Calculated properties

Q: What does hybrid DFT (HSE06) give for orthorhombic Bi2TiO5(110) (#36) (outermost layer Bi, subsurface O, from the bulk band edges)?
A: The electron affinity (EA) is 2.02 eV.

Q: What does r²SCAN+rVV10 give for the (102) surface of CdBeTe2 (I-42d) (ending in Te over Cd2Be2Te2)?
A: The mean tensile surface stress (τ_11 + τ_22)/2 is 0.3 N/m.